Task: estimate the PET-OMat, harmonic, on a structure that the potential relaxed and DFT didn't result for TiTaH₃ [P4/nmm, no. 129] (element: H).
Answer: root-mean-square displacement of H along one axis at 298 K by a learned potential 0.138 Å